Calculated properties

r2SCAN+rVV10 on rescaled rev-vdW-DF2 geometries gives subsurface O_i in Ir(111) (the most weakly bound atom of an adsorbed layer of 10.3 O atoms/nm² (6 per cell), with the others left on the surface, most stable site 2.15 to 4.3 Å deep) (remark: the same calculation in rev-vdW-DF2 missed its lab check on pure metals) an energy relative to O on the surface of 3.05 eV.

rev-vdW-DF2 predicts that subsurface interstitial O under the Ni/Si-terminated NiSi(111) surface (axes b < a < c, the most weakly bound atom of an adsorbed layer of 5.2 O atoms/nm² (4 per cell), with the others left on the surface, most stable site up to 2.15 Å deep) (remark: this method missed its lab check on pure metals; the layer reconstructs the surface, and other reconstructions may be lower) has an energy relative to O on the surface of 1.52 eV.